- YCuGe [P6_3/mmc]: r²SCAN interband contribution to ε2 at 3 eV 8.6, interband contribution to ε2 at 5 eV 9.6
- CaLuGaO4 [Pnma]: HSE calculated electronic band gap 5.17 eV
- BaAuGa2Ge [I-4m2]: r²SCAN interband contribution to ε2 at 3 eV 14, interband contribution to ε2 at 5 eV 6.9
- Pb2Te3 [C2/c]: r2SCAN+rVV10 C11 49.1 GPa, C12 32.2 GPa, C13 12.6 GPa, C22 42.7 GPa, C23 25.9 GPa, C33 52.7 GPa
- Y2RhB10 [Pbam]: r²SCAN interband contribution to ε2 at 3 eV 11, interband contribution to ε2 at 5 eV 8.8
- Ca6PdBi2 [P-62m]: r2SCAN+rVV10 average Ca Bader charge 1.28 e, average Pd Bader charge -3.23 e, average Bi Bader charge -2.23 e
- K3WN3 [Cmcm]: r²SCAN formation enthalpy -0.59 eV atom⁻¹
- Cs2WF6 [P-3m1]: r2SCAN + SOC (remark: may be wrong, to judge by measurements) anisotropy constant K -25.1 MJ/m³, magneto-crystalline anisotropy energy E_MCA -27 meV per magnetic atom, spin magnetization 0.14 T